First-principles data

| formula | space group | measured | theory | compression modulus [GPa] |
|---|---|---|---|---|
| Mn6Mo5Si8 | Pnma, #62 | - | r²SCAN | 169 |
| B4Ta2V | Immm, #71 | - | GGA-PBEsol | 298 |
| B6Sc2Ta | P6/mmm, #191 | - | r2SCAN+rVV10 | 240 |
| NiRhGe | Pnma | - | r²SCAN | 214 |
| Cd2MgS5Zn2 | I-4m2, #119 | - | r²SCAN | 67 |
| Ba4O9Ta2 | P63/m, #176 | - | r2SCAN+rVV10 | 87 |
| trigonal Mo2O8Zr | P-31c, #163 | bulk modulus = 17 GPa (α) | r2SCAN+rVV10 | 35 |
| AsGd3S2 | P-3m1, #164 | - | r2SCAN+rVV10 | 91 |
| brownmillerite GaO5ScSr2 | - | - | r²SCAN | 123 |
| Os3Te8 | R-3, #148 | - | r²SCAN | 76 |
| Sr12Co6Si11O39(CO3) | P1 | - | r2SCAN+U | 91 |
| Al3FeO8Sr2 | P21, #4 | - | r2SCAN+U | 77 |